Computed values

Formula & Method & Smallest bond length between C of the adsorbate and Rh of the surface [Å] & Longest C–C bond in the adsorbed species [Å] \\
\hline
CHCHCCHCHCHCC* on Rh(100) & rev-vdW-DF2 & 1.96 & 1.46 \\